Computed values

Compound	Symmetry	Case	Theory	Remark	Result	measured
TiB₂	P6/mmm, no. 191	slip by 1/3[112̄0] on the (0001) plane, glide plane in the 1.61 Å interlayer gap	LDA on r2SCAN geometries	not checked against measurements	unstable SFE with out-of-plane relaxation only 4128 mJ/m²	-
gas-phase reaction Ru(EtCp)Me(CO)2 + SiH4 → Ru(EtCp)H(CO)2 + SiH3Me	-	-	transition-state theory on ωB97M(2)//PBE0-D3(BJ)	not checked against measurements; oxidative addition wasn't searched	lg(k′/s⁻¹) at 200 °C and 100 Pa coreactant partial pressure, pseudo-first-order -22.9; lg(k′/s⁻¹) at 300 °C and 100 Pa coreactant partial pressure, pseudo-first-order -18.5; lg(k′/s⁻¹) at 400 °C and 100 Pa coreactant partial pressure, pseudo-first-order -15.4	-
amorphous SiO₂ with 4.1 OH/nm²	-	reaction O-H* + HfCp2Cl2 → O-Hf(C5H5)Cl2* + CpH (HfCp2Cl2 = dichlorobis(cyclopentadienyl)hafnium) at a full inhibitor layer of acetic acid (bound by AcOH + OH* → C2H3O2* + H2O; 3.4 per nm²), lateral cell area: 1.45 nm²	ωB97M-V//r2SCAN+rVV10	not checked against measurements; one patch of a glass that a learned potential made; the slab has a lower form	energy of the separated products relative to the separated reactants -0.37 eV	-
gas-phase reaction e + CF₃SH → CF₃S + H⁺ + 2e	-	parent molecule: trifluoromethanethiol	PBE0-D3(BJ)//ωB97X-D3(BJ)	not checked against measurements	thermochemical threshold at 0 K 17.38 eV	-
OH-covered monoclinic HfO₂(1̄11) (2.3 terminal OH nm⁻², 2.3 bridging OH nm⁻²)	-	band of the O-H stretch of hydrogen-bonded OH bonded to two Hf (one mode per cell) at the reacting site before the step Mo(CO)6 → Mo(CO)5* + CO, lateral cell size 1.3 nm²	PBEsol	such values missed their lab check in r2SCAN+rVV10	harmonic frequency 2687 1/cm	-
(375)-oriented TiN surface	Fm3̄m, no. 225	unreconstructed, vicinal to N-ended (111), lowest-energy edge termination in PBEsol at midway chemical potentials, whose least coordinated atom is N with 3 neighbours, with 1 fewer N atom per period than the crystal and its terraces would have	RPBE on rescaled PBEsol geometries	not checked against measurements	workfunction 4.60 eV	TiN (Fm-3m): work function = 4.7 eV
dissociative electron ionisation of an isolated GaCl₂(NH₃) molecule into GaCl(NH₃)⁺, atomic chlorine and 2 outgoing electrons	-	-	ωB97M-V//ωB97X-D3(BJ)	not checked against measurements	thermochemical threshold at 0 K 10.65 eV	-
wurtzite AlN	-	Fe_Al, q = +1, 4 unpaired spins	r2SCAN	sensitive to a small gap between the defect's levels	minimum principal value of the onsite force-constant tensor Φii of the iron atom 20.6 eV/Å²; Fe self-force constant in the principal direction of intermediate stiffness 20.6 eV/Å²; on-site force constant of Fe along the stiffest direction 20.7 eV/Å²	-
Mo	Im3̄m, no. 229	randomly distributed H interstitials, c = 3.0/100 per lattice site, no phonons, direction-averaged	LDA + Kubo-Greenwood on PBEsol geometries	not checked against measurements	residual resistivity ρ0 2.6 μΩ-cm; specific residual resistivity of the defects ρ0/c 0.87 μΩ cm per % of sites	-
HfZrO₄	Pc, no. 7	(Al_Zr–Al_Zr) defect complex, polar orthorhombic phase, Hf and Zr in alternate (001) planes, charge -2, atom: Al with 6 O at 1.85 to 2.20 Å, part of the defect	PBEsol ΔSCF on r2SCAN geometries	such values missed their lab check, which had only other elements	Al 2p core-level shift with respect to Al_Hf in the -1 charge state -0.47 eV	-
the gas-phase reaction Ru(cyclo[CHCHCHCHN])(EtCp) + SiH(NH2)3 → RuH(EtCp) + Si(NH2)3(cyclo[NCHCHCHCH])	-	second reactant: a molecular model of a hydride on nitride; surface modeled: silicon nitride	transition-state theory with Eckart tunneling on ωB97M-V//ωB97X-D3(BJ)	not checked against measurements; in ωB97M-V at 300 °C it's limited by the products' separation, so only an upper bound; another of the model's groups binds in the highest saddle, which may lie too low	log10 of the high-pressure-limit rate constant (cm³ molecule⁻¹ s⁻¹) at 100 °C -34.6; log10 of the high-pressure-limit rate constant (cm³ molecule⁻¹ s⁻¹) at 200 °C -29.0; log10 of the high-pressure-limit rate constant (cm³ molecule⁻¹ s⁻¹) at 300 °C -25.4; log10 of the high-pressure-limit rate constant (cm³ molecule⁻¹ s⁻¹) at 400 °C -22.8	-
4H-SiC	P63mc	Ni on Si's site, 4H polytype, charge +1, spin 1/2, on the hexagonal site of Si, about Cs symmetry, nucleus: Si with 4 C at 1.87 to 1.89 Å, 3.13 Å from the atom with the most spin, mean of 2 alike	HSE06	the isotropic part lacks core polarization	smallest-magnitude principal value of the ²⁹Si hyperfine tensor -11.4 MHz; intermediate-magnitude principal value of the ²⁹Si hyperfine tensor -11.5 MHz; largest-magnitude principal component of A(²⁹Si) -17.8 MHz	-
surface reaction CH₃N_ads → CH₂N_ads + H_ads on single-crystal Cu(111)	-	-	harmonic transition-state theory on RPBE//rev-vdW-DF2	-	log10 k_fwd (s⁻¹) at 200 °C 1.0; log10 k_fwd (s⁻¹) at 300 °C 3.1; log10 k_fwd (s⁻¹) at 400 °C 4.5; log10 of the reverse rate constant in s⁻¹ at 300 °C, per site at unit coverages 5.1	-
CH₃CHCH₂* dissociation into CH₃CHCH* and H* on the Si-terminated C49-TiSi₂(021) surface (a < c < b)	-	-	harmonic transition-state theory on r2SCAN+rVV10//rev-vdW-DF2	the same calculation in rev-vdW-DF2 missed its lab check on barriers; the barrier may be too low, as DFT didn't follow the whole path	log10 k_fwd (s⁻¹) at 200 °C 4.2; log10 k_fwd (s⁻¹) at 300 °C 5.7; log10 k_fwd (s⁻¹) at 400 °C 6.8; log10 of the reverse rate constant in s⁻¹ at 300 °C, per site at unit coverages 2.9; common logarithm of the reaction probability per molecule striking the surface from the gas at 300 °C -0.9	-
Br atom transfer from adsorbed AlBrCl2 to the Al-terminated Al3Ta(110) surface, leaving AlCl2*	-	-	optB88-vdW//rev-vdW-DF2	this method puts whole depositions too far uphill	reaction energy for separately adsorbed reactants and products 0.42 eV	-
atomic nitrogen overlayer on the silicon-terminated (210) face of HfSi (unit cell with b < c < a)	-	simulation cell of 1.07 nm² in the surface plane	r2SCAN+rVV10//rev-vdW-DF2	not checked against measurements	adlayer formation energy per adsorbate at 0.9/nm², with gas-phase N₂ as the reference state -1.43 eV; adlayer formation energy per adsorbate at 3.7/nm², with gas-phase N₂ as the reference state -1.39 eV; adlayer formation energy per adsorbate at 5.6/nm², with gas-phase N₂ as the reference state -1.39 eV; adlayer formation energy per adsorbate at 7.5/nm², with gas-phase N₂ as the reference state -1.39 eV	-